optB88-vdW//rev-vdW-DF2 predicts that MoOCl4* → MoOCl3* + Cl* on Mo(110) already carrying 14.3 × 10¹⁴ Zn adatoms/cm² (simulation cell of 1.12 nm² in the surface plane) (remark: the same calculation in rev-vdW-DF2 missed its lab check on clean surfaces' barriers; DFT didn't follow the whole path; it binds differently on the clean surface; the clean surface's value is doubtful) has a transition-state energy relative to that on the clean surface, both referenced to the gas phase of 3.79 eV.
RPBE//rev-vdW-DF2 predicts that the reaction CH3F* → CH3* + F* on Al/Ni-terminated NiAl(110) (remark: not checked against measurements) has a surface reaction energy ΔE, each adsorbate in its own cell of -0.82 eV.